Computed values

PBEsol predicts that the band of the O-H stretch of weakly hydrogen-bonded OH bonded to Si (the higher in wavenumber of 2 such; 2 modes per cell) at the reacting site before the step O-SiMe3* + ZrCl4 → O-ZrCl3* + SiMe3Cl (earlier: SiMe3(NMe2) binds at O-H and loses NMe2 as HNMe2) on α-cristobalite SiO2(101) with 4.9 single silanols per nm² (1.6 nm² cell) (remark: not checked against measurements; rough, from few k-points) has an infrared intensity (per cell, summed over both in-plane directions) of 880 km/mol. r2SCAN on HSE06 geometries gives S incorporated on the O sublattice complexed with Ba incorporated on the Hf sublattice (S(O)–Ba(Hf)) in monoclinic HfO₂ (space group P2₁/c) (charge -1, spin 1/2, on the O site with 3 Hf at a mean 2.08 Å, about C1 symmetry, nucleus: Hf with 7 O at 2.05 to 2.29 Å, 3.39 Å from the atom with the most spin) (remark: this charge is never the stable one; the isotropic part lacks core polarization) an isotropic ¹⁷⁷Hf hyperfine coupling a of -9.67 MHz and an axial ¹⁷⁷Hf hyperfine coupling b (A∥ = a + 2b) of -0.36 MHz. PBE0-D3(BJ)//ωB97X-D3(BJ) predicts that the gas-phase ligand exchange Rh(Me-amd)(CO)2 + SiH3N(CH3)2 → Rh(N(CH3)2)(CO)2 + SiH3N(C(CH3)(NCH3))(CH3) (Me-amd: N,N'-dimethylacetamidinate) (remark: not checked against measurements) has a reaction enthalpy at 298 K of 106.0 kJ/mol. HSE06 ΔSCF on r2SCAN+rVV10 geometries gives a C atom (in CH3Zn; bonded to 3 H and Zn) of reacted ZnMe2 (split into CH3ClZn (with Cl from the slab, with no bond to the surface) and CH3 (on Si)) on Si(100)-(2×1), with one Cl on each dimer atom (coverage 0.85 per nm²) (remark: not checked against measurements; other products may be lower) a core-level C 1s binding-energy shift (relative to C bonded to 3 H and Zn in gaseous ZnMe2) of -0.41 eV. HSE06 (relaxed in HSE06) + transition-state theory with r2SCAN prefactors predicts that H_i in a-In-Ga-O (In:Ga = 1:1) (mean over sites) (remark: a learned potential made the glass; not checked against measurements; leaves out hops that are too fast for the theory, which lowers the mean) has a log10 of the lowest-barrier hop's rate per second (charge +1, the proton moves to another O, at 400 °C) of 8.0. ωB97M-V/SMD//B3LYP-D4 with 12 explicit outer waters predicts that the [Zr(C₃H₇NO₂)(OH)₄(H₂O)] species in an aqueous medium (octahedral, singlet, ligand bound by 1 carboxyl O, protonated at amine N; ligand, in any protonation state: β-alaninate) has a total intrinsic atomic orbital charge on the outer waters of -0.18 e. HSE06 gives Li incorporated on the Al sublattice (Li(Al)) in AlInP₂ (space group P4̄m2) (remark: this charge state isn't settled) a distance from the Li atom to its nearest neighbour, P (charge +2) of 2.58 Å, a displacement of the Li atom from the lattice site (charge +2) of 2.66 Å, a distance from the Li atom to its nearest neighbour, P (charge -1) of 2.40 Å, a displacement of the Li atom from the lattice site (charge -1) of 0.03 Å, a distance from the Li atom to its nearest neighbour, P (charge -2) of 2.42 Å and a displacement of the Li atom from the lattice site (charge -2) of 0.01 Å. r2SCAN predicts that polar orthorhombic (Pca21) ZrO2 with Ca on 3.12% of the cation sites and Nb on 6.25% of the cation sites (stress-free, one quasi-random Zr29Nb2CaO64 cell, uniform polarization reversal with oxygen crossing the cation planes, through Pbcm) (remark: not checked against measurements) has a switching barrier of 137.3 meV per formula unit, an energy of the reversed state relative to the start, with the dopants left in place of -0.6 meV per formula unit and a spontaneous polarization (half the charge switched along c) of 67.9 μC/cm². rev-vdW-DF2 predicts that the transition state of phosphorus in-diffusion at the (100) surface of rhodium (1.7 P atoms/nm², between its most stable site on the surface and that 2.15 to 4.3 Å deep) (remark: the saddle leads to a state with a displaced host atom) has a height of P above the clean surface's top atoms of -0.18 Å, a distance from P to the nearest Rh of 2.13 Å and a Bader charge of P of 0.34 e. binary-encounter-Bethe (BEB) theory on G0W0 levels//ωB97X-D3(BJ) gives gaseous Sb(vinyl)2 (name: divinylantimony) (remark: not checked against measurements) a total electron-impact ionization cross section at 8 eV of 0.133 Å², a total electron-impact ionization cross section at 10 eV of 0.634 Å², a total electron-impact ionization cross section at 12 eV of 1.88 Å², a total electron-impact ionization cross section at 15 eV of 4.01 Å², a total electron-impact ionization cross section at 20 eV of 7.55 Å² and a total electron-impact ionization cross section at 30 eV of 12.3 Å². HSE06 on r2SCAN geometries predicts that orthorhombic Pmc2₁ MgZnO₂ with Nb at 2.6×10²¹ cm⁻³ on 12.5% of Zn sites (ordered alloy, periodic array of neutral dopants, at the undoped r2SCAN lattice, site symmetry m, no spin-orbit coupling) (remark: not checked against measurements; the host is distorted throughout the cell; another form is close in energy, and other methods may prefer it; one dopant per cell can't show mixed charge states) has a number of free carriers per dopant in the host's bands of 0.00. ωB97M-V/C-PCM//B3LYP-D4 gives the wet-etch step in which H₂O₂ cleaves the In-N bond of In(OH)F(H₂O)-NHIn(OH)₂(H₂O), a cluster representing InN, in water without breaking its own O-O bond (3 further explicit waters, etchant at 1 mol/L, a path on which the metal first binds the new group) (remark: this method missed its lab check; includes the metal's uptake of water; the metal may hold too few waters; forms with a further bridge, which can be much lower, were left out) a Gibbs energy of the reactant complex relative to the separated reactants (25 °C) of -58.2 kJ/mol, a Gibbs energy of the first transition state relative to the separated reactants (In-O forms, 25 °C) of -45.1 kJ/mol, a Gibbs energy of the intermediate relative to the separated reactants (with the bond whole and a new group other than water on the metal, 25 °C) of -67.6 kJ/mol, a Gibbs energy of the second transition state relative to the separated reactants (In-N breaks and H transfer, 25 °C) of 4.3 kJ/mol and a Gibbs energy of the product complex relative to the separated reactants (25 °C) of -37.3 kJ/mol. DLPNO-CCSD(T)/CBS//B3LYP-D4 plus ωB97M-V/SMD solvation with no outer waters predicts that the binding of C₂H₂O₄ to aqueous [As(C₂O₄)(OH)₄]⁻, giving [As(C₂O₄)₂(OH)₂]⁻ with release of 2 H₂O (ligand, in any protonation state: oxalate) (remark: not checked against measurements, and ωB97M-V/SMD's mean absolute error on binding constants is 9.3 log units) has a log10 of the equilibrium constant at 25 °C of 5.1. r2SCAN gives Ta incorporated on the W sublattice complexed with N incorporated on the S sublattice (Ta(W)–N(S)) in tungstenite (S₂W) (space group P6₃/mmc) (2H polytype, at the measured lattice, charge 0, Cs symmetry, atom: the defect's N, with 2 W and 1 Ta as neighbours) an on-site force constant (stiffest axis, with all other atoms held) of 19.6 eV/Å², an on-site force constant (middle axis, with all other atoms held) of 18.2 eV/Å² and an on-site force constant (softest axis, with all other atoms held) of 17.1 eV/Å². HSE06 at r2SCAN's lattice gives a H interstitial defect complexed with the F vacancy (Hᵢ–V(F)) in α-CaF₂ (charge 0, Td symmetry) (remark: the H fills the vacancy) a mean distance from H to 4 Ca neighbours (for the defect's H) of 2.354 Å. G0W0@ωB97X-D3(BJ)//ωB97X-D3(BJ) predicts that gaseous W(CO)4(PH3) (name: tetracarbonyl(phosphine)tungsten) (remark: not checked against measurements) has a binding energy of occupied level 13 (counted from the highest, with levels of like energy grouped) of 17.7 eV, a binding energy of occupied level 14 (counted from the highest, with levels of like energy grouped) of 18.3 eV, a binding energy of occupied level 15 (counted from the highest, with levels of like energy grouped) of 18.8 eV, a binding energy of occupied level 16 (counted from the highest, with levels of like energy grouped) of 22.0 eV, a binding energy of occupied level 17 (counted from the highest, with levels of like energy grouped) of 33.1 eV and a binding energy of occupied level 18 (counted from the highest, with levels of like energy grouped) of 34.1 eV. RPBE predicts that a phosphorus adatom on silver (111) (remark: not checked against measurements) has an adsorption energy from the free atom (negative if bound) of -2.433 eV. r2SCAN molecular dynamics predicts that the recoil ejection of SiHO from the surface of Si0.5Ge0.5(100)-(2×1), with one H on each dimer atom, then modified (added O: 1.6 per nm²) (kick along the outward normal to the group SiHO as a whole with ligands that it shared with its neighbours, which has 2 Si-Ge and 1 O-Si bonds to the surface and whose Si lies 1.36 Å below the highest atom, 1.22 nm² cell at 0 K, one trajectory after a recoil of 10.34 eV) has a rise of the SiHO (at 8.19 fs) of 0.530 Å, a rise of the SiHO (at 17.11 fs) of 1.02 Å, a rise of the SiHO (at 29.11 fs) of 1.55 Å, a rise of the SiHO (at 42.61 fs) of 2.05 Å, a rise of the SiHO (at 57.61 fs) of 2.53 Å and a rise of the SiHO (at 74.11 fs) of 3.00 Å. LC-ωPBE-D3(BJ)/SMD//B3LYP-D4 predicts that the aqueous reaction Si(OH)₃-NHSi(OH)₃ + F⁻ + NH₄⁺ (Si–N cleavage, silicon nitride cluster model) (3 further explicit waters, etchant at 1 mol/L, its parts already together, associative path) (remark: this method missed its lab check) has a Gibbs energy of the reactant complex relative to the separated reactants (25 °C) of 3.0 kJ/mol, a Gibbs energy of the first transition state relative to the separated reactants (Si-F forms, 25 °C) of 38.3 kJ/mol, a Gibbs energy of the first intermediate relative to the separated reactants (adduct, 25 °C) of 24.3 kJ/mol, a Gibbs energy of the second transition state relative to the separated reactants (H transfer, 25 °C) of 39.0 kJ/mol, a Gibbs energy of the second intermediate relative to the separated reactants (adduct, 25 °C) of 5.4 kJ/mol and a Gibbs energy of the third transition state relative to the separated reactants (Si-N breaks, 25 °C) of 26.7 kJ/mol. r2SCAN gives W diffusion along the coincidence interface of Ru(0001) with Si-terminated 3C-SiC(111) (matched at 4:3 surface cells, rotated by 30°, SiC strained by 1.4% and 1.4%) (remark: this method missed its lab check; an idealized interface) an activation energy including any defect formation (along [2-1-10]) of 4.45 eV, an activation energy including any defect formation (along [01-10]) of 4.45 eV, an activation energy in the easiest direction minus the bulk's of -0.81 eV and an activation energy in the easiest direction minus the bulk's, plus the segregation energy of -1.14 eV. harmonic transition-state theory on rev-vdW-DF2 gives the reaction ZrCpCl3* + Al(CH3)3* → Al(CH3)3Cl* + ZrCpCl2* on Al-terminated D023-ZrAl3(110) (remark: this method missed its lab check on barriers; only an estimate, as no saddle converged) a log10 of the forward rate constant in s⁻¹ (200 °C, per site at unit coverages) of 5.9, a log10 of the forward rate constant in s⁻¹ (300 °C, per site at unit coverages) of 7.1, a log10 of the forward rate constant in s⁻¹ (400 °C, per site at unit coverages) of 7.9 and a log10 of the backward rate constant in s⁻¹ (300 °C, per site at unit coverages) of 7.4. PBEsol on HSE06 geometries predicts that Mg incorporated on the Si sublattice complexed with Al incorporated on the Si sublattice (Mg(Si)–Al(Si)) in beta-N₄Si₃ (charge 0, spin 1/2, about C1 symmetry, nucleus: N with 2 Si at 1.73 Å and 1 Mg at 2.05 Å, with the most spin) has an isotropic ¹⁴N hyperfine coupling a of 8.35 MHz, an axial ¹⁴N hyperfine coupling b (A∥ = a + 2b) of 17.3 MHz, a quadrupole coupling eQVzz/h of ¹⁴N of 1.44 MHz and a net spin on the atom (in its Voronoi cell) of 0.371 electrons. rev-vdW-DF2//r2SCAN+rVV10 predicts that the reaction AsH2* → AsH* + H* (decomposition of an adsorbed fragment; the group's H moves to a surface As atom that is three or more bonds from its site) at two bonded surface atoms (In-AsH2 and As-H) on otherwise clean InAs(110) (1.57 nm² cell) (remark: not checked against measurements; the surface rearranged as it relaxed) has a reaction energy of 0.79 eV and a reaction energy (to the product, at the best site found) of 1.21 eV. optB86b-vdW on r2SCAN geometries predicts that Mg diffusion via vacancies in AlCTa₂ (space group P6₃/mmc) (on Al's site, paired with a vacancy of Al) (remark: the same calculation in r2SCAN missed its lab check; diffusion in real samples may be far faster) has an activation energy of diffusion with equilibrium vacancies (against bulk Al) of 3.79 eV. r2SCAN predicts that a H interstitial defect complexed with Sc incorporated on the Al sublattice (Hᵢ–Sc(Al)) in wurtzite AlN (net spin 0 μB at charge +1 and 1 μB at charge 0, in a metastable form at charge 0) (remark: one charge is never the lowest (negative U); such energies were too low in their lab check) has a vertical photoionization energy (electron release from charge 0) of 1.83 eV and a vertical emission energy if radiative (hole capture at charge 0) of 3.08 eV. rev-vdW-DF2 predicts that the reaction Ni(iPr-dad)2* → Ni(iPr-dad)* + iPr-dad* on Ni/Si-terminated NiSi(111) precovered with 3.9 I per nm² (1.54 nm² cell, iPr-dad: 1,4-diisopropyl-1,4-diazabutadiene) (remark: a lower path may have been missed) has a Ni-N distance in the transition state (breaking bond) of 3.43 Å, a magnitude of the transition state's imaginary frequency (rigid slab) of 104 cm-1, a net Bader charge on the adsorbate in the transition state of -0.81 e and a zero-point correction to the forward barrier of -0.10 eV. r2SCAN predicts that wurtzite-type ZnO with cadmium substituted on 25% of the cation sites ((0001) film at -3% biaxial strain, one quasi-random Zn36Cd12O48 cell) (remark: not checked against measurements) has a static permittivity perpendicular to c (at fixed strain) of 9.46 and a static permittivity along c (at fixed strain) of 10.10. PBEsol ΔSCF on r2SCAN+rVV10 geometries predicts that an F atom (bonded to C, and to Ti of the surface) of intact adsorbed CHF3 on bare anatase TiO2(101) (coverage 0.86 per nm²) (remark: not checked against measurements) has a core-level F 1s binding-energy shift (relative to F bonded to C in gaseous CHF3) of -1.28 eV. G0W0@ωB97X-D3(BJ)//ωB97X-D3(BJ) gives gaseous PhEt (name: ethylbenzene) a binding energy of occupied level 1 (counted from the highest, with levels of like energy grouped) of 8.9 eV, a binding energy of occupied level 2 (counted from the highest, with levels of like energy grouped) of 9.1 eV, a binding energy of occupied level 3 (counted from the highest, with levels of like energy grouped) of 11.9 eV, a binding energy of occupied level 4 (counted from the highest, with levels of like energy grouped) of 12.3 eV, a binding energy of occupied level 5 (counted from the highest, with levels of like energy grouped) of 12.6 eV and a binding energy of occupied level 6 (counted from the highest, with levels of like energy grouped) of 13.1 eV. r2SCAN gives a free-standing (110) nanofilm (thickness 1.46 nm) of Al₂Pt (space group Fm3̄m) (7 atomic layers, 300 K, current along [001]) (remark: not checked against measurements) a ballistic conductance per width of 12.9 G₀/nm, a ballistic conductance per cross-sectional area of 0.686 ×10¹⁵ S/m², a ratio to the bulk's ballistic conductance per area of 0.745 and a ratio to the bulk's conductivity (at the same constant relaxation time) of 0.532. r2SCAN+rVV10 gives the reaction 1/2 H2(g) → H(surface) on clean Mo(100) surface after uptake of 15.2 H atoms/nm² (0.79 nm² cell) (remark: this method missed its lab check; r2SCAN+rVV10's magnetism here may be an artefact) a mean reaction energy (from zero up to this coverage) of -0.70 eV and a mean reaction energy (from 10.1 per nm² up to this coverage) of -0.68 eV. ωB97M-V/C-PCM//B3LYP-D4 gives the aqueous cleavage of the Ge-Si bond of Ge(SiH3)(OH)F-SiH3 (a cluster model of SiGe) by HF2⁻ (3 further explicit waters, etchant at 1 mol/L, associative path) (remark: this method missed its lab check; no saddle was found, so a constrained structure stands in for it) a Gibbs energy of the first transition state relative to the separated reactants (Ge-F forms and 2 H transfers, 25 °C) of 36.0 kJ/mol.